rhombohedral LaAlO3 (R-3c), Cu on Al's site, charge +2, atom: Cu with 6 O at 1.90 Å, part of the defect
functional: DFT-r2SCAN
remark: the ground state's spin is unsure
net Bader charge on Cu in the ground state: 1.45 e

Cu2O (copper(I) oxide) (Pn-3m), Cl_O-Cl_O, q = -2
functional: DFT-r2SCAN
Bader partial charge q on one copper atom lying 1.2 Å from the defect center: 0.30 e
Bader partial charge q on one copper atom lying 1.7 Å from the defect center: 0.37 e
Bader partial charge q on one copper atom lying 1.8 Å from the defect center: 0.32 e
net Bader charge of one copper atom located 3.0 Å from the center of the defect, for the lower-valued of 2 kinds of site there: 0.22 e
Cu QTAIM charge (single atom, 3.0 Å from the defect centre, higher-valued of 2 site types there): 0.55 e
Bader partial charge q on one oxygen atom lying 3.1 Å from the defect center: -1.11 e

bare (111)-oriented copper surface, surface Cu atom (bonded to 9 Cu, and to Ti of the adsorbate; level with the adsorbate-free surface's top heavy atom; Cu-Cu 2.48 to 2.56 Å, Cu-adsorbate Ti 3.09 Å; one of 2 alike) beside the adsorbed product of the step Ti(NMe2)3* → Ti(NMe2)2* + NMe2* (earlier: Ti(NMe2)4 dissociates at its bond to NMe2), 1.14 nm⁻² coverage
functional: r2SCAN on r2SCAN+rVV10 geometries
remark: the product may have lower forms
Cu Bader charge (ground state): -0.02 e
atoms-in-molecules (AIM) charge on Cu with the core vacancy present and its charge counted: 0.47 e
initial-state ΔBE(Cu 2p3/2) range across like atoms (max − min): 0.11 eV

an extra Cu atom in hydrogenated amorphous silicon carbonitride (SiCN:H) with 21% H, charge +1, mean over cells
functional: DFT-r2SCAN
remark: the glass is a bond-switching model
q_Bader(Cu) at the migration saddle: 0.54 e
N↑ − N↓ at the saddle point of migration: 0.0 μ_B
distance from Cu to its nearest atom at the transition state of migration: 1.56 Å
host strain energy at the saddle point of the hop: 0.79 eV